Within DFT (r2SCAN), BiInAu2 in No. 123 (ε_[100] = -0.75%, uniaxial) is found to have an electronic density of states near the Fermi level (within about 0.2 eV) of 0.420 states/eV per atom, a mean magnitude of the group velocity on the Fermi surface of 10.32 10⁵ m/s, an E_strain of 0.141 meV per atom and a uniaxial stress (+ tensile, − compressive) of -0.117 GPa.
Within PBEsol+D3, C38H22 in No. 14 (pressure: 1 GPa) is found to have a theoretical energy gap of 1.23 eV.
SiSn in No. 115 was studied in DFT-PBEsol, where its elastic Debye temperature θD equals 303.8 K.
Within DFT-PBEsol, Ir2CoNi13 in No. 123 is found to have an electronic density of states near the Fermi level (within about 0.4 eV) of 1.665 states/eV per atom, a spin polarization near EF of -46.23 % and a highest spin magnetic moment among all atomic sites of 1.776 Bohr magnetons.
LuCuHgAs2 in P3m1 was studied in DFT-PBEsol, where its volume per atom equals 21.3 A^3/atom.
Within MACE-MPA-0 (machine-learned potential), MoAlZrN3 in No. 107 is found to have a formation energy of -0.96 eV per atom.
Within DFT (r2SCAN), NaK2GeOF5 in No. 107 is found to have a formation energy of -2.79 eV per atom.
Within SevenNet-0 (machine-learned potential), Hf2Si in No. 140 is found to have a bulk modulus B0 of 147 GPa.
AsOFCl2 in No. 14 (same cell size and shape as POFCl2) was studied in rev-vdW-DF2, where its theoretical energy gap equals 2.73 eV.
SnPb2S2Te in No. 156 was studied in SCAN (remark: doubtful: it includes the strain energy of another functional's geometry), where its formation energy equals -0.43 eV per atom.
Within BLYP+D3(BJ), C6H2Br2N2O in No. 19 is found to have a conduction-band effective mass of 4.55 m_0.
GaPd6Ca2 in No. 12 (ε_[100] = -1%, uniaxial) was studied in hybrid DFT (HSE06), where its electronic density of states near the Fermi level (within about 0.2 eV) equals 0.242 states/eV per atom, its E_strain equals 0.535 meV per atom and its uniaxial stress (+ tensile, − compressive) equals -0.940 GPa.
AlSiO3 in P-31m (+1.5% biaxial strain in the (0001) plane, other dimensions held) was studied in DFT (r2SCAN) (remark: doubtful), where its conduction-band effective mass equals 1.16 m_0.
Within GW (G0W0@r2SCAN), Rb2CdGeSe4 in I-4 (+3% shear strain between [100] and [001]) is found to have a theoretical energy gap of 3.00 eV.
Mn4P3 in No. 12 (pressure: 12 GPa) was studied in DFT-PBEsol (remark: doubtful: the cells may be in different spin or electronic states, so their differences needn't come from the stated change), where its electronic density of states near the Fermi level (within about 0.4 eV) equals 0.842 states/eV per atom, its spin polarization near EF equals 10.51 % and its highest spin magnetic moment among all atomic sites equals 1.657 Bohr magnetons.
NaBaHgBi in F-43m (+1.5% biaxial strain in the (111) plane, other dimensions held) was studied in hybrid DFT (HSE06), where its theoretical smallest valence-to-conduction band gap at the same k-point equals 1.046 eV, its E_strain equals 2.097 meV per atom and its mean in-plane stress (negative in compression) equals 0.771 GPa.